Calculated properties

AM05 run on FeAlGe (space group I4mm) (remark: doubtful: it includes the strain energy of another functional's geometry) finished: ΔE relative to P4/nmm = 53.57 meV atom⁻¹